Simulation summary

* trigonal yttrium copper zinc phosphide (YCuZnP2) (P3m1): hybrid DFT (HSE06) theoretical least direct gap 1.39 eV
* rock-salt KBr (Fm-3m): hybrid DFT (HSE06) theoretical least direct gap 5.52 eV, density 2.67 g/cm³ [measured: band gap = 7.4 eV (rock salt, mostly low-temperature values), density = 2.75 g/cm³ (rocksalt)]
* orthorhombic NaSi2N3 (Imm2): hybrid DFT (HSE06) theoretical least direct gap 4.47 eV, density 3.16 g/cm³, energy above competing phases 97 meV/atom
* orthorhombic indium iodide (InI) (Cmcm): hybrid DFT (HSE06) theoretical least direct gap 1.60 eV
* Ca2VN3 (C2/c): hybrid DFT (HSE06) theoretical least direct gap 2.83 eV
* Ca2BCF3 (Cmce): hybrid DFT (HSE06) theoretical least direct gap 1.85 eV
* trigonal lithium magnesium aluminum hydride (LiMgAlH6) (P321): hybrid DFT (HSE06) theoretical least direct gap 4.76 eV
* triclinic CsHTe·H2O (P1): hybrid DFT (HSE06) theoretical least direct gap 3.65 eV, theoretical band gap with spin-orbit coupling 3.49 eV